Simulation summary

reaction Rh(EtCp)(chd)* + O* → Rh(chd)* + cyclo[C(CH2CH3)(O)CHCHCHCH]* on Rh(211) precovered with 7.9 O per nm², 1.78 nm² cell, chd: 1,3-cyclohexadiene; RPBE//rev-vdW-DF2 (remark: the layer rearranges into a higher form than its reference, and a lower one may exist; an adsorbate's ring lies on the surface, and has nearly left its metal; the surface itself rearranges; DFT didn't follow the whole path); activation energy Ea (reference: reactants adsorbed separately): 1.62 eV
Ni(CH3)Cl* + H* → NiCl* + CH4* on Al-terminated Ni2Al3(10-11); RPBE//rev-vdW-DF2 (remark: the saddle is only one stage's, and another may be higher; DFT didn't follow the whole path); activation energy Ea (reference: reactants adsorbed separately): 1.12 eV
HfCl(ad) + H(ad) → Hf(ad) + HCl(ad) on Hf/N-terminated HfN(100); r²SCAN+rVV10//rev-vdW-DF2 (remark: the same calculation in rev-vdW-DF2 missed its lab check; freeing the products takes more than this barrier; a lower minimum lies just before the saddle; only an estimate, as no saddle converged; a reactant or product has no intact minimum); activation energy Ea (reference: reactants adsorbed separately): 3.69 eV
reaction Si3H8* + Cl* → SiH3SiH2SiH2* + HCl* on Ru/Si-terminated CsCl-type RuSi(110) precovered with 7.2 Cl per nm², 0.97 nm² of surface per periodic cell; r²SCAN+rVV10//rev-vdW-DF2 (remark: the same calculation in rev-vdW-DF2 missed its lab check on clean surfaces' barriers; the surface itself rearranges; the layer rearranges into a higher form than its reference, and a lower one may exist; it may split as it lands; the barrier may be too high, as the path starts above the reactants' lowest state; the barrier may be too low, as DFT didn't follow the whole path); activation energy Ea (reference: reactants adsorbed separately): 2.74 eV